overall ALD reaction Ru(PF3)5(g) + 5 (CH3)2NNH2(g) → Ru(s) + 10 HCN(g) + 5 PH3(g) + 15 HF(g) by ωB97M(2) with measured sublimation enthalpies (remark: the same calculation in ωB97M-V missed its lab check) → reaction enthalpy ΔH at T = 298 K 19.99 eV
reaction MoCl5(g) + 5/2 H2(g) → Mo(s) + 5 HCl(g) by ωB97M-V with measured sublimation enthalpies (remark: this method missed its lab check) → reaction enthalpy ΔH at T = 298 K -1.13 eV